We ran PET-OMat-S (machine-learned potential) on TiCr2Te2S4 (Cm) (remark: doubtful: it includes the strain energy of another functional's geometry) and found that its mixing energy relative to TiCr₂Te₆ and TiCr₂S₆ in the C2/m structure is -40.11 meV atom⁻¹.